Computed values

## Ba2Ge5N8 [Pmn21]
r2SCAN results
shear modulus G: 69.2 GPa
E: 177 GPa
lateral contraction ratio ν: 0.28
mass density: 5.74 g/cc
bulk modulus under hydrostatic loading: 133 GPa
AU: 0.34

## Bi₂AgF₁₂ [P1̄]
r2SCAN+rVV10 results
shear modulus G: 9.9 GPa
E: 26.2 GPa
lateral contraction ratio ν: 0.32
mass density: 5.86 g/cc
bulk modulus under hydrostatic loading: 23.4 GPa
AU: 2.6

## Rh₃CrTi₄ [P4/mmm]
r2SCAN results
shear modulus G: 50.0 GPa
E: 138 GPa
lateral contraction ratio ν: 0.38
mass density: 7.90 g/cc
bulk modulus under hydrostatic loading: 183 GPa
AU: 2.2

## PtSbP [P2₁3]
r2SCAN results
shear modulus G: 94.2 GPa
E: 233 GPa
lateral contraction ratio ν: 0.24
mass density: 10.1 g/cc
bulk modulus under hydrostatic loading: 147 GPa
AU: 0.30

## TaMoFe4 [F-43m]
r2SCAN results
shear modulus G: 113 GPa
E: 286 GPa
lateral contraction ratio ν: 0.27
mass density: 10.5 g/cc
bulk modulus under hydrostatic loading: 204 GPa
AU: 0.02

## Ni2Ge [Pmmn]
r2SCAN results
shear modulus G: 58.1 GPa
E: 157 GPa
lateral contraction ratio ν: 0.35
mass density: 8.96 g/cc
bulk modulus under hydrostatic loading: 165 GPa
AU: 1.4

## RuTb₂Ge₂ [C2/m]
r2SCAN results
shear modulus G: 55.4 GPa
E: 141 GPa
lateral contraction ratio ν: 0.27
mass density: 9.04 g/cc
bulk modulus under hydrostatic loading: 103 GPa
AU: 0.23

## IrCoW₂ [P4/mmm]
r2SCAN results
shear modulus G: 161 GPa
E: 410 GPa
lateral contraction ratio ν: 0.27
mass density: 18.3 g/cc
bulk modulus under hydrostatic loading: 297 GPa
AU: 0.89

## InYTeSe [R3m]
r2SCAN+rVV10 results
shear modulus G: 16.7 GPa
E: 42.8 GPa
lateral contraction ratio ν: 0.28
mass density: 5.48 g/cc
bulk modulus under hydrostatic loading: 32.1 GPa
AU: 0.14

## CuTiZr [P4/mmm]
r2SCAN results
shear modulus G: 52.6 GPa
E: 138 GPa
lateral contraction ratio ν: 0.31
mass density: 6.51 g/cc
bulk modulus under hydrostatic loading: 122 GPa
AU: 0.64

## Pd₆TiY [P4/mmm]
r2SCAN results
shear modulus G: 72.8 GPa
E: 190 GPa
lateral contraction ratio ν: 0.30
mass density: 10.1 g/cc
bulk modulus under hydrostatic loading: 162 GPa
AU: 0.29

## Ag₂K₂GeS₄ [Fddd]
r2SCAN results
shear modulus G: 11.5 GPa
E: 29.8 GPa
lateral contraction ratio ν: 0.30
mass density: 3.66 g/cc
bulk modulus under hydrostatic loading: 24.1 GPa
AU: 0.71

## HfYSb [P4/nmm]
r2SCAN+rVV10 results
shear modulus G: 47.7 GPa
E: 122 GPa
lateral contraction ratio ν: 0.28
mass density: 8.71 g/cc
bulk modulus under hydrostatic loading: 93.9 GPa
AU: 0.89

## La4C2Br5 [Immm]
r2SCAN+rVV10 results
shear modulus G: 18.8 GPa
E: 48.3 GPa
lateral contraction ratio ν: 0.28
mass density: 5.43 g/cc
bulk modulus under hydrostatic loading: 36.8 GPa
AU: 2.5

## C₆H₁₄N₄ [C2/c]
r2SCAN+rVV10 results
shear modulus G: 4.1 GPa
E: 11.1 GPa
lateral contraction ratio ν: 0.34
mass density: 1.21 g/cc
bulk modulus under hydrostatic loading: 10.2 GPa
AU: 12

## delafossite AgScO2 [R-3m]
r2SCAN results
shear modulus G: 39.7 GPa
E: 109 GPa
lateral contraction ratio ν: 0.37
mass density: 5.57 g/cc
bulk modulus under hydrostatic loading: 133 GPa
AU: 7.1

## La2SeS2 [Cmc21]
r2SCAN+rVV10 results
shear modulus G: 33.6 GPa
E: 87.4 GPa
lateral contraction ratio ν: 0.30
mass density: 5.41 g/cc
bulk modulus under hydrostatic loading: 72.4 GPa
AU: 0.12

## Co4ZnGa3 [P4/mmm]
r2SCAN results
shear modulus G: 94.4 GPa
E: 236 GPa
lateral contraction ratio ν: 0.25
mass density: 9.05 g/cc
bulk modulus under hydrostatic loading: 156 GPa
AU: 0.62

## La₉Sb₅O₅ [P4/n]
r2SCAN+rVV10 results
shear modulus G: 34.1 GPa
E: 88.5 GPa
lateral contraction ratio ν: 0.30
mass density: 6.34 g/cc
bulk modulus under hydrostatic loading: 73.6 GPa
AU: 1.2

## Al₄Zn₃Ag [C2/m]
r2SCAN results
shear modulus G: 26.4 GPa
E: 72.3 GPa
lateral contraction ratio ν: 0.37
mass density: 5.50 g/cc
bulk modulus under hydrostatic loading: 90.5 GPa
AU: 0.86

## Ca₄SeS₃ [P2/c]
r2SCAN results
shear modulus G: 41.2 GPa
E: 100 GPa
lateral contraction ratio ν: 0.22
mass density: 2.92 g/cc
bulk modulus under hydrostatic loading: 58.8 GPa
AU: 0.25

## Al₂Cs₃F₉ [P6₃/mmc]
r2SCAN results
shear modulus G: 12.2 GPa
E: 31.7 GPa
lateral contraction ratio ν: 0.30
mass density: 4.22 g/cc
bulk modulus under hydrostatic loading: 25.6 GPa
AU: 0.19

## Tl2MgGeSe4 [I-42m]
r2SCAN+rVV10 results
shear modulus G: 15.1 GPa
E: 39.1 GPa
lateral contraction ratio ν: 0.30
mass density: 6.43 g/cc
bulk modulus under hydrostatic loading: 31.7 GPa
AU: 0.56

## La4RuSn3 [Pmm2]
r2SCAN results
shear modulus G: 27.3 GPa
E: 70.6 GPa
lateral contraction ratio ν: 0.29
mass density: 6.94 g/cc
bulk modulus under hydrostatic loading: 56.3 GPa
AU: 0.40